First-principles data

amorphous SiO2 surface with 4.1 F atoms per nm², reaction RuO4 → RuO4 (which only trades O with the surface, and is left with no bond to it), 1.45 nm² cell, gas at 10 Pa; transition-state theory on ωB97M-V//r2SCAN+rVV10 (remark: r2SCAN+rVV10 missed its lab check on sticking probabilities; a product has no bond to the surface, and might desorb; its electronic state is in doubt; one patch of a glass that a learned potential made; other bonds change too; the slab has a lower form; with estimated vibrations); log10 of the net rate per site in s⁻¹ at 150 °C, ignoring competing reactions: -24.3; log10 of the net rate per site in s⁻¹ at 250 °C, ignoring competing reactions: -19.6; log10 of the net rate per site in s⁻¹ at 350 °C, ignoring competing reactions: -16.5; log10 of the net rate per site in s⁻¹ at 450 °C, ignoring competing reactions: -14.1